DFT results

Compound	Case	Method	Remark	Initial-state In 1s core-level binding energy shift relative to the In average in the defect-free film [eV]	Initial-state contribution to the In 1s binding energy shift, referenced to the same atom with no defect present [eV]
amorphous In-Ga mixed oxide with a molar In-to-Ga ratio of 2:1	In atom (bonded to 6 O; 2.75 Å from the defect) at an O vacancy (charge +2; the missing O was bonded to 4 In; nearest metals In at 1.8 Å, In at 2.3 Å, In at 2.5 Å, In at 2.8 Å and Ga at 3.5 Å)	r²SCAN	not checked against measurements; a learned potential made the glass; includes a lasting rearrangement of the glass; without the cell's charged background, about 0.2 eV higher per unit of positive charge; with the core hole its sign may differ	0.09	0.16